{"compound": "Br2Fr", "space_group": "I4/mmm", "method": "r2SCAN+rVV10", "density of states effective mass for electrons [m₀]": 2.3, "effective density of states at the conduction band edge at 300 K [cm⁻³]": 8.7e+19, "energy offset of the second conduction band from the first [eV]": 2.18, "valence-band hole effective mass [m₀]": 1.1, "hole DOS effective mass [m₀]": 4.7, "300 K effective density of valence-band states NV [cm⁻³]": 2.6e+20}
{"compound": "Ba2As", "space_group": "Cmc21", "method": "r2SCAN+rVV10", "density of states effective mass for electrons [m₀]": 1.0, "effective density of states at the conduction band edge at 300 K [cm⁻³]": 2.7e+19, "energy difference from the first conduction band to the next with the same spin [eV]": 0.36, "valence-band hole effective mass [m₀]": 2.1, "hole DOS effective mass [m₀]": 3.4, "300 K effective density of valence-band states NV [cm⁻³]": 1.6e+20}
{"compound": "Mg30NbO32V", "space_group": "P4/mmm", "method": "r2SCAN+U", "density of states effective mass for electrons [m₀]": 0.25, "effective density of states at the conduction band edge at 300 K [cm⁻³]": 3.2e+18, "energy difference from the first conduction band to the next with the same spin [eV]": 0.97, "energy separation to the opposite-spin conduction band minimum [eV]": 0.05, "hole DOS effective mass [m₀]": 21, "300 K effective density of valence-band states NV [cm⁻³]": 2.4e+21}
{"compound": "Ba3BiI3", "space_group": "Pm-3m", "method": "r2SCAN+rVV10", "density of states effective mass for electrons [m₀]": 1.1, "effective density of states at the conduction band edge at 300 K [cm⁻³]": 2.8e+19, "energy offset of the second conduction band from the first [eV]": 0.00, "valence-band hole effective mass [m₀]": 0.39, "hole DOS effective mass [m₀]": 0.78, "300 K effective density of valence-band states NV [cm⁻³]": 1.7e+19}
{"compound": "Ca3Cd3PdO8", "space_group": "R-3m", "method": "r²SCAN", "density of states effective mass for electrons [m₀]": 2.0, "effective density of states at the conduction band edge at 300 K [cm⁻³]": 6.9e+19, "energy offset of the second conduction band from the first [eV]": 0.69, "valence-band hole effective mass [m₀]": 1.5, "hole DOS effective mass [m₀]": 2.8, "300 K effective density of valence-band states NV [cm⁻³]": 1.2e+20}
{"compound": "CaSe6Sn4", "space_group": "P1", "method": "r2SCAN+rVV10", "density of states effective mass for electrons [m₀]": 2.3, "effective density of states at the conduction band edge at 300 K [cm⁻³]": 8.5e+19, "energy offset of the second conduction band from the first [eV]": 0.85, "valence-band hole effective mass [m₀]": 0.46, "hole DOS effective mass [m₀]": 0.94, "300 K effective density of valence-band states NV [cm⁻³]": 2.3e+19}
{"compound": "F6KTl2V", "space_group": "P21/c", "method": "r2SCAN+U", "density of states effective mass for electrons [m₀]": 12, "effective density of states at the conduction band edge at 300 K [cm⁻³]": 1.1e+21, "energy difference from the first conduction band to the next with the same spin [eV]": 0.00, "energy separation to the opposite-spin conduction band minimum [eV]": 0.89, "valence-band hole effective mass [m₀]": 21, "hole DOS effective mass [m₀]": 13}
{"compound": "ZrP2O7 (zirconium pyrophosphate)", "space_group": "P21/c", "method": "r²SCAN", "density of states effective mass for electrons [m₀]": 1.9, "effective density of states at the conduction band edge at 300 K [cm⁻³]": 6.4e+19, "energy offset of the second conduction band from the first [eV]": 0.00, "valence-band hole effective mass [m₀]": 4.1, "hole DOS effective mass [m₀]": 5.9, "300 K effective density of valence-band states NV [cm⁻³]": 3.6e+20}
{"compound": "C11H9Cl2NO6", "space_group": "P-1", "method": "r2SCAN+rVV10", "density of states effective mass for electrons [m₀]": 15, "effective density of states at the conduction band edge at 300 K [cm⁻³]": 1.4e+21, "energy offset of the second conduction band from the first [eV]": 0.20, "valence-band hole effective mass [m₀]": 9.2, "hole DOS effective mass [m₀]": 8.3, "300 K effective density of valence-band states NV [cm⁻³]": 6e+20}
{"compound": "LiSr2NH2", "space_group": "Pnma", "method": "r²SCAN", "density of states effective mass for electrons [m₀]": 3.0, "effective density of states at the conduction band edge at 300 K [cm⁻³]": 1.3e+20, "energy offset of the second conduction band from the first [eV]": 0.00, "valence-band hole effective mass [m₀]": 6.3, "hole DOS effective mass [m₀]": 23, "300 K effective density of valence-band states NV [cm⁻³]": 2.8e+21}
{"compound": "N4SrTa2", "space_group": "Cmcm", "method": "r²SCAN", "density of states effective mass for electrons [m₀]": 0.56, "effective density of states at the conduction band edge at 300 K [cm⁻³]": 1e+19, "energy offset of the second conduction band from the first [eV]": 0.57, "valence-band hole effective mass [m₀]": 0.98, "hole DOS effective mass [m₀]": 1.5, "300 K effective density of valence-band states NV [cm⁻³]": 4.7e+19}
{"compound": "F6KPuRb", "space_group": "P-31c", "method": "r²SCAN", "density of states effective mass for electrons [m₀]": 26, "effective density of states at the conduction band edge at 300 K [cm⁻³]": 3.3e+21, "energy difference from the first conduction band to the next with the same spin [eV]": 0.00, "energy separation to the opposite-spin conduction band minimum [eV]": 0.96, "hole DOS effective mass [m₀]": 24, "300 K effective density of valence-band states NV [cm⁻³]": 2.9e+21}